Formula  Symmetry  Method  Result
SrZrGe2O7  C2  r2SCAN meta-GGA  hole effective mass mh* at 32° from [100] 1.6 m_e; hole effective mass at 32 degrees from the direction perpendicular to the ab plane 5.7 m_e; hole effective mass along [010] 12 m_e
SrBiCuSe3  P21/m  r2SCAN+rVV10  hole effective mass along [010] 0.43 m_e
CsRb3Se2  Pmc21  r2SCAN+rVV10  m*h,a 1.6 m_e; m*h,∥c 3.9 m_e; hole effective mass along [010] 5.0 m_e
C₃HClS₃  P2₁/c  r2SCAN+rVV10  hole effective mass along [010] 2.8 m_e; hole effective mass at 15° from [10−1] 5.0 m_e; hole effective mass mh* at 31° from the (100) normal 12 m_e
Tl₂TmInBr₆  R3  r2SCAN+rVV10  hole effective mass mh* in the (001) plane 1.1 m_e; m*h,∥c 6.1 m_e
zinc pyrovanadate  P-1  r2SCAN meta-GGA  hole effective mass mh* at 14° from [100] 1.9 m_e; hole effective mass along [010] 4.0 m_e; hole effective mass at 2 degrees from the direction perpendicular to the ab plane 48 m_e
Tl2MnZr2S6  C2/m  r2SCAN+rVV10  effective mass of holes in the [101] direction 0.59 m_e; hole effective mass along [010] 3.4 m_e; hole effective mass at 12° from [10−1] 4.4 m_e
Ba₃Sr₄Sn₄  Immm  r2SCAN meta-GGA  m*h,∥c 0.73 m_e; m*h,a 1.6 m_e; hole effective mass along [010] 3.0 m_e
Na5AuCl4  I4/mmm  r2SCAN+rVV10  hole effective mass mh* in the (001) plane 0.45 m_e
Na₂MgSn₂Se₆  C2/m  r2SCAN+rVV10  m*h,a 0.37 m_e; hole effective mass along [010] 0.51 m_e; mh* (⊥ ab plane) 6.4 m_e
K₃CuMg₂F₉  C2/m  r2SCAN meta-GGA  hole effective mass along [010] 4.5 m_e
C₂₄H₂₆N₄O₆S₂  P-1  r2SCAN+rVV10  hole effective mass along [010] 0.74 m_e
Pb3GaCl7  C2/m  r2SCAN+rVV10  hole effective mass along [010] 0.97 m_e; effective mass of holes in the [101] direction 1.6 m_e; hole effective mass at 15° from [10−1] 4.4 m_e
Cu₂Sc₂Ge₄O₁₃  P2₁/m  r2SCAN meta-GGA  m*h,a 8.9 m_e; hole effective mass along [010] 15 m_e
Ca2MgGe2O7  P-421m  r2SCAN meta-GGA  hole effective mass mh* in the (001) plane 14 m_e; m*h,∥c 5.0 m_e
C₄H₄N₆O₇  P-1  r2SCAN+rVV10  effective hole mass along a direction 6 degrees from the crystallographic b axis 24 m_e
Cd2SnBr6  C2/m  r2SCAN+rVV10  m*h,∥c 0.65 m_e; hole effective mass along [010] 1.7 m_e; effective mass of holes normal to the (100) plane 29 m_e
SrBiO2Cl  Cmcm  r2SCAN meta-GGA  m*h,a 1.1 m_e; m*h,∥c 4.7 m_e
K₂NpSbTe₄  P2/m  r2SCAN+rVV10  hole effective mass along [010] 2.6 m_e; hole effective mass at 3° from the c axis 4.8 m_e; hole effective mass mh* at 3° from the (100) normal 43 m_e
CsLiSeO₃·2H₂O  Cm  r2SCAN meta-GGA  hole effective mass at 3° from the c axis 1.8 m_e; hole effective mass mh* at 3° from the (100) normal 22 m_e
K₃VO₃Se  P2₁/m  r2SCAN meta-GGA  hole effective mass along [010] 4.6 m_e; hole effective mass at 10° from [10−1] 31 m_e
CuScTe₂  P-42₁m  r2SCAN+rVV10  hole effective mass mh* in the (001) plane 0.41 m_e; m*h,∥c 0.32 m_e
Ba3Sr9Al4O16F4  P422  r2SCAN meta-GGA  hole effective mass mh* in the (001) plane 2.8 m_e; m*h,∥c 1.6 m_e
BaPm2PtO5  P4/mbm  r2SCAN meta-GGA  hole effective mass mh* in the (001) plane 5.0 m_e; m*h,∥c 1.2 m_e